Computed values

We ran HSE06 on the point defect Pb_{Ga} in Ga1 N1 (charge 0, spin 1/2, about C3v symmetry, nucleus: N with 3 Ga at 1.92 Å and 1 Pb at 2.25 Å, with the most spin) and found that its ¹⁴N isotropic hyperfine coupling constant is 58.4 MHz, its nitrogen-14 anisotropic hyperfine parameter (A∥ − a)/2 is 9.98 MHz, its e²Qq/h (¹⁴N) is -0.06 MHz, its spin-up minus spin-down electron count in the atom's Voronoi cell is 0.192 electrons, its PAW-sphere s spin population of the atom is 0.021 electrons and its net p-electron spin within the atom's projector augmented-wave sphere is 0.134 electrons.
When the reaction Ru(chd)* → Ru(cyclo[CH2CHCHCHCHCH])* + H* on Al/Ru-terminated RuAl(110) (chd: 1,3-cyclohexadiene) is calculated with r2SCAN+rVV10//rev-vdW-DF2 (remark: the same calculation in rev-vdW-DF2 missed its lab check; the barrier may be too low, as DFT didn't follow the whole path; the slab's lower magnetic state isn't used), the reaction barrier measured from the adsorbed reactant is 0.40 eV.
When O₂ adsorbed on the Rh(100) surface is calculated with rev-vdW-DF2, the change in zero-point vibrational energy (ZPVE) upon adsorption is 0.05 eV, the net Bader charge of the adsorbate is -0.63 e, the work function shift on adsorption at 1 adsorbate per 1.16 nm² is 0.22 eV and the highest adsorbate normal-mode frequency (harmonic approximation) is 812 cm-1.
When ferroelectric orthorhombic (Pca2_1) Hf₀.₅Zr₀.₅O₂(001) sandwiched between short-circuited Si-terminated CoSi₂(001) electrodes (8 cation planes thick, ordered alloy, fluorite-type CoSi2 strained to fit the film, abrupt single-domain model, polarization counted from cubic fluorite, with 1/2 H added for each outermost cation at its top interface, at the top electrode) is calculated with PBEsol on r2SCAN+rVV10 geometries (remark: the same calculation in r2SCAN+rVV10 missed its lab check; the electrode is strained by up to 5.1%; includes any change in the interface's bonding), the ferroelectric modulation of the electron barrier height (polarisation away from minus towards the electrode) is 0.30 eV.